Calculated properties

PBEsol + Boltzmann transport with a constant mean free path run on tetragonal Nb3Si2 [P4/mbm, no. 127], after r2SCAN structural relaxation (remark: not checked against measurements) finished: transverse orbital magnetoresistance Δρ/ρ (averaged over three axes, with field times mean free path at 100 T nm) = 2.2 %, transverse orbital magnetoresistance Δρ/ρ (averaged over three axes, with field times mean free path at 1000 T nm) = 40 %, longitudinal orbital magnetoresistance Δρ/ρ (averaged over three axes, with field times mean free path at 100 T nm) = 1.0 %, longitudinal orbital magnetoresistance Δρ/ρ (averaged over three axes, with field times mean free path at 1000 T nm) = 15 %